| crystal | space group | case | theory | remark | result |
|---|---|---|---|---|---|
| NaZn7O8 | Fmm2 | close pair | r²SCAN | doubtful | defect pairing energy (negative when pairing is favourable) 0.210 eV |
| La6SbBiAs4 | C2 | - | r²SCAN | doubtful: it includes the strain energy of another functional's geometry | heat of formation -1.67 eV atom⁻¹ |